Calculated properties

compound; space group; case; theory; remark; result
GeBiSbTe4; -; sheet; DFT-PBEsol; -; "cell parameter a 4.222 Å; mean NN distance 2.967 Å; z_max − z_min of the atomic positions 11.01 Å"
Bi2O2Se; I4/mmm; -; AM05; -; bulk modulus B_0 84 GPa
orthorhombic ZnSiN2; -; pressurized to 20 GPa; DFT (LDA); -; calculated E_g (direct) 4.383 eV
SnO; -; ultrathin sheet, keeping the PbO lattice; GLLB-SC; -; m_e* 0.53 m_0
hcp Al; -; -; DFT-r2SCAN; -; "density of states within about 0.2 eV of the Fermi energy 0.381 states/eV per atom; mean Fermi velocity ⟨v_F⟩ 15.28 10⁵ m/s"
Mg2CdWO6; Imm2; -; HSE06@PBE; -; calculated band-gap energy 3.4 eV
GeSiO4; P21; -; DFT-r2SCAN; -; calculated band-gap energy 4.5 eV
Ta4FeTe4Se4; F-43m; -; DFT-r2SCAN; not the ground state; "calculated density 8.156 g/cm^3; mean NN distance 2.549 Å; cell parameter a 10.94 Å; mean distance between the iron site and the 4 closest atoms 2.554 Å"
Ru5Rh; Pmm2; -; r2SCAN+SOC; -; density of states within about 0.4 eV of the Fermi energy 0.881 states/eV per atom
Na2NbNO6; R32; -; DFT-r2SCAN; -; calculated E_g (direct) 2.565 eV
Mn2V2CrO8; Cmce; -; PBE+U; -; "cell parameter a 6.374 Å; b 11.96 Å; lattice constant c 8.486 Å"
InGaAl2O6; Cm; ε = -3% along [100], all other strain components zero; HSE06@PBE; -; calculated band-gap energy 4.5 eV
TiMoN2; P-6; +4.5% biaxial strain in the (0001) plane, other dimensions held; PET-OMat-S (machine-learned potential); -; "strain-induced change in total energy 76.07 meV per atom; ⟨σ_∥⟩ (tension positive) 23.20 GPa"
Cd3Zn3SSe5; P3m1; -; PET-OMAD-S (machine-learned potential); -; formation energy from the elements -0.6 eV atom⁻¹
Y2Al5BN8; P3m1; -; vdW-DF-C09; -; m_e* 0.34 m_0
IrSi2; Fm-3m; -1.2% [001] uniaxial strain; WC; -; "density of states within about 0.2 eV of the Fermi energy 0.343 states/eV per atom; mean Fermi velocity ⟨v_F⟩ 8.088 10⁵ m/s"